Computed values

MgPd5AlGa in I4mm; SCAN (remark: doubtful: it includes the strain energy of another functional's geometry); enthalpy of formation -0.76 eV atom⁻¹
InGaSb2 in P4/mmm; LDA; enthalpy of formation 0.04 eV atom⁻¹
ScPd₈ in No. 139; mBEEF; enthalpy of formation -0.44 eV atom⁻¹
YInOS₂ in No. 129; MACE-MPA-0 (machine-learned potential); enthalpy of formation -1.86 eV atom⁻¹
MoRh in No. 51; r2SCAN+SOC (remark: doubtful: it includes the strain energy of another functional's geometry); enthalpy of formation -0.19 eV atom⁻¹
RuSb₄ in No. 20; r2SCAN+D3(BJ); enthalpy of formation -0.13 eV atom⁻¹
MoAu3Ni in C2/c; PET-OMat-S (machine-learned potential); enthalpy of formation 0.22 eV atom⁻¹
Ti₂Co₃Ir in No. 166; SCAN (remark: doubtful: it includes the strain energy of another functional's geometry); enthalpy of formation -0.41 eV atom⁻¹
Sn3WSe8 in R-3m; rMS-RPBEl (remark: doubtful: it includes the strain energy of another functional's geometry); enthalpy of formation -0.20 eV atom⁻¹
Ti₃Ru₄Zn in No. 166; PET-OMat-S (machine-learned potential); enthalpy of formation -0.57 eV atom⁻¹
VTaFe₄ in No. 216; SCAN (remark: doubtful: it includes the strain energy of another functional's geometry); enthalpy of formation -0.04 eV atom⁻¹
ZrPt₄Se₈Te₂ in No. 156; rVV10; enthalpy of formation -0.48 eV atom⁻¹